Simulation summary

PbCdSeTe (space group R3m, No. 160), (112̄0) surface plane, 4.4 Å slab | HSE06@PBE | EA: 2.98 eV
Al2CTe (space group R3m), (11-20) surface, 9.1 Å film | DFT (PBE) | EA: 3.94 eV
HfSiO₄ (space group Pmn2₁, No. 31), (100) surface plane, 6.0 Å slab | HSE06@PBE | EA: 2.62 eV
trigonal Te, (0001) surface plane, 11.9 Å slab | HSEsol | EA: 5.50 eV; vs experimental value: Te (P3121): electron affinity = 4.44 eV (298 K)
Ga₂AlSb₃ (space group P3m1, No. 156), (112̄0) surface plane, 8.8 Å slab | DFT (r2SCAN) | EA: 3.95 eV
Rb2K3Cl5 (space group C2/m), (010) surface, 8.0 Å film | DFT (PBEsol) | EA: 1.25 eV
Cd₅S₃SeTe (space group R3m, No. 160), (112̄0) surface plane, 8.5 Å slab | DFT (r2SCAN) | EA: 4.10 eV
Sc₄AlN₅ (space group I4/m, No. 87), (110) surface plane, 14.7 Å slab | DFT (PBEsol) | EA: 3.04 eV
CdZn₃O₄ (space group P3m1, No. 156), (112̄0) surface plane, 8.2 Å slab | DFT (PBEsol) | EA: 4.97 eV
PAsO₄ (space group Pnma, No. 62), nanosheet, 1 ML | optB88-vdW | EA: 4.23 eV
SnHfO₄ (space group I4₁md, No. 109), (110) surface plane, 4.8 Å slab | revPBE | EA: 4.96 eV
Mg₂ZnO₃ (space group P2₁/m, No. 11), (100) surface plane, 5.1 Å slab | DFT (r2SCAN) | EA: 5.19 eV
CdMgSSe (space group R3m, No. 160), (112̄0) surface plane, 4.2 Å slab | HSE06@PBE | EA: 3.41 eV
ZnSiN₂ (space group P3m1, No. 156), (112̄0) surface plane, 4.6 Å slab | HSE06@PBE | EA: 4.04 eV
BaCaZr₂O₆ (space group Imm2, No. 44), (100) surface plane, 5.9 Å slab | DFT (PBE) (remark: doubtful: the cells may differ in a second way, such as a distortion that only some of them made, so their differences needn't come from the stated change) | EA: 1.55 eV
Sn3SSe5 (space group Cm), sheet, 1 layer | PBEsol+D3 (remark: doubtful) | EA: 5.04 eV
In₃As₂Sb (space group P3m1, No. 156), (112̄0) surface plane, 6.6 Å slab | DFT (PBEsol) | EA: 4.53 eV
AlBN2 (space group P3m1), (11-20) surface, 4.3 Å film | PBE0@PBE | EA: 2.63 eV
Ge4S2SeTe (space group Cm), (010) surface, 4.0 Å film | DFT (PBE) | EA: 4.03 eV
ZnS (space group P4₂/mnm, No. 136), (001) surface plane, 11.4 Å slab | PBE+D3(BJ) | EA: 3.60 eV; vs experimental value: ZnS (cubic, F-43m): electron affinity = 3.9 eV (298 K)
BiSb₃Se₄Te₂, nanosheet | DFT (r2SCAN) | EA: 4.72 eV
tetragonal BaO₂, (001) surface plane, 10.4 Å slab | PW91 | EA: 1.66 eV
ferroelectric LiNbO₃ (space group R3c, No. 161), (112̄0) surface plane, 7.6 Å slab | DFT (PBEsol) | EA: 4.62 eV; vs experimental value: LiNbO3 (R3c): electron affinity = 1.5 eV
chalcopyrite BeSiAs₂, (110) surface plane, 7.5 Å slab | WC | EA: 4.74 eV